r²SCAN+rVV10 run on 1L MoSi2N4 on a TaSe2 electrode finished: unrelaxed work of separation = 0.304 J/m², spacing = 3.36 Å, work function of the contact = 5.61 eV, change of vacuum level on adding the sheet = -0.240 eV
r²SCAN+rVV10 run on 1L WSe2 on a Cr(110) electrode finished: unrelaxed work of separation = 1.44 J/m², spacing = 2.35 Å, work function of the contact = 4.86 eV, change of vacuum level on adding the sheet = -0.692 eV
r²SCAN+rVV10 run on monolayer GaS on Td-MoTe2 finished: unrelaxed work of separation = 0.256 J/m², spacing = 3.27 Å, work function of the contact = 4.80 eV, change of vacuum level on adding the sheet = -0.0468 eV
r²SCAN+rVV10 run on 1L WSSe (Se side down) on a Ti(10-11) electrode finished: unrelaxed work of separation = 1.69 J/m², spacing = 2.15 Å, work function of the contact = 4.04 eV, change of vacuum level on adding the sheet = 0.777 eV